Crystal	Space group	Case	Functional	Remark	Result
Pt7Ni2	-	(11-20) film, about 7 Å thick ({211} on the underlying cubic axes), with Au for the outermost Pt	HSEsol	-	calculated E_gap 0.00 eV
Mn2Cr3GaS8	R-3m	-	BLYP	-	largest atomic spin magnetic moment 3.907 μB
monoclinic intermetallic V4Pd4AgAu3	C2, monoclinic	-	DFT-PBEsol	doubtful	mean Au–neighbor distance (12 nearest neighbors) 2.750 Å; mean Ag–neighbor distance (12 nearest neighbors) 2.752 Å
MgZnIn4O8	R3m	Cd substituting for In (4-fold site), 25% Cd	DFT-PBEsol	-	net spin magnetisation per cell 1 μB; largest atomic spin magnetic moment 0.153 μB